| formula | space group | case | theory | remark | result |
|---|---|---|---|---|---|
| Si2N2O | Cmc2_1, #36 | V(Si) center, spin magnetic moments of 1 and 0 μB in charge states +1 and 0, respectively | DFT-r2SCAN | from an extrapolated curve; such values missed their lab check | ΔE_rel at q = +1, initial geometry q = 0 0.72 eV; Huang–Rhys factor S for relaxation in charge state +1 from the geometry of charge state 0 14 |
| H adatom defect in free-standing monolayer MoS2 (2H phase) | - | - | DFT-HSE06 | such values missed their lab check | (+/0) donor level above the valence band 1.30 eV; (+/0) donor level below the conduction band 0.93 eV; defect level ε(+1/0) with respect to the vacuum level -5.08 eV; (0/−) acceptor level above the valence band 2.12 eV; (0/−) acceptor level below the conduction band 0.10 eV; defect level ε(0/-1) with respect to the vacuum level -4.26 eV |
| a-CaMgSi2O6 | - | reaction Ca-O + H2O → Ca-OH + H-O of one molecule with one Ca-O bond, at one 2.24 Å bond picked for a low transition state, with the attacked Ca bonded to 5 O, and the leaving O to 1 Si, 1 Mg and 1 Ca at angles of 99° and 107° to the bond | rev-vdW-DF2 on r²SCAN+rVV10 geometries | the same calculation in r2SCAN+rVV10 missed its lab check on reaction energies; a learned potential made the glass; other bonds change too; the search is unsure in glasses with a metal; the attacked bond doesn't fully break | energy of reaction from the separated gas molecule and glass, negative when energetically favored -0.76 eV |
| amorphous SiOCN with 11% H (modelled as Si40O40N18C10H14) | - | one Xe atom, at one cell's bottleneck, in a ring of 9 Si, 2 C, 4 N and 3 O atoms, centred 1.67 Å from the nearest atom of the undisturbed glass, closest contact Xe to H 2.48 Å | PBE0-D3(BJ) on r²SCAN+rVV10 geometries | not checked against measurements; the glass is a bond-switching model | E_TS − E_gas for permeation (TS: highest point of the easiest path through the glass, gas: free-gas reference state) 2.31 eV; diffusion activation energy E_D (maximum along the most favourable pathway through the glass, measured from the most stable site) 2.76 eV |
| amorphous multicomponent oxide with In, Ga and Zn cations in a mole ratio of 3:1:1 | - | In atom (bonded to 6 O at 2.12 to 2.33 Å), quenched structure 1, no defects | HSE06 on r²SCAN geometries | such values missed their lab check, which had only other elements; a learned potential made the glass | ¹¹⁵In NQCC (C_Q) 124 MHz |
| zinc-blende InP | - | Ga(P) center, spin magnetic moments of 2 and 3 μB in charge states +2 and +1, respectively | DD-r²SCAN + one-dimensional multiphonon theory with HSE06 coupling | one charge is never the lowest (negative U); the same atoms are lower as another defect; the spin is unsure; from an extrapolated curve; other routes probably dominate; such values missed their lab check badly, and real capture can be far faster | direct multiphonon-emission cross section for conduction-band electron capture at room temperature, q = +2 5.3e-18 cm² |
| MoO(OH)Br2(a) → MoOBr2(a) + OH(a) on the molybdenum (110) surface | - | - | rev-vdW-DF2 | further bonds break past the saddle | length of the breaking Mo-O bond in the transition state 2.73 Å; abs(ν_imag) at the TS, rigid slab 289 cm^-1; net charge on the adsorbate at the saddle point (Bader partitioning) -2.04 e; ZPE correction to E_a,fwd -0.05 eV |
| clean (110) surface of tungsten | - | reaction IMe → C5H7N2* + H* (by C-H scission; IMe = 1,3-dimethylimidazol-2-ylidene), surface cell area 1.13 nm² | optB88-vdW//r²SCAN+rVV10 | r2SCAN+rVV10 missed its lab check on barriers | E_a from the adsorbed state 1.10 eV; E_TS relative to the separated reactants -2.34 eV |
| the gas-phase dissociative electron attachment e⁻ + ZnMe(nPr) → Zn(nPr)⁻ + CH3 | - | - | r²SCAN-D4//ωB97X-D3(BJ) | not checked against measurements | E_th (thermochemical, 0 K) 2.12 eV |
| the reactant complex of the gas-phase abstraction Al(CH3)3 + OH → Al(CH2)(CH3)2 + H2O | - | doublet | ωB97X-D3(BJ) | - | relative entropy at 298 K and 1 bar (vs. separated reactants) -114.5 J/(mol K); r(Al–O) for the extra bond linking the two reactants 1.72 Å; Al-O MBO (additional reactant–reactant bond) 1.16; Σq_Hirshfeld (atoms of reactant 1) 0.27 e; sum of atomic spin populations over the first reactant 0.97 |
| amorphous In-Ga-Zn oxide (In:Ga:Zn = 1:3:2) | - | O atom (bonded to 2 Ga and 1 Zn; 2.61 Å from the defect) at an O vacancy (charge 0; the missing O was bonded to 2 In and 1 Ga; nearest metals Ga at 1.6 Å, In at 1.7 Å, In at 2.2 Å, Zn at 2.7 Å and Ga at 2.7 Å) | LAK on r²SCAN geometries | such values missed their lab check; a learned potential made the glass | NQCC C_Q for ¹⁷O 4.08 MHz |
| the gas-phase reaction AlCl2(OEt) → AlCl(OEt) + Cl | - | - | ωB97M-V//PBE0-D3(BJ) | not checked against measurements | reaction enthalpy for bond cleavage at 298 K 497.9 kJ mol⁻¹; G(products) − G(reactants) at 298 K and 1 bar 458 kJ mol⁻¹; G(products) − G(reactants) at 500 K and 1 bar 430 kJ mol⁻¹; G(products) − G(reactants) at 700 K and 1 bar 402 kJ mol⁻¹ |